Calculated properties

When Ge (Fd-3m) is measured, a = 5.657 Å (fcc lattice). When diamond-cubic Ge is calculated with PBEsol, the lattice constant a is 5.674 Å.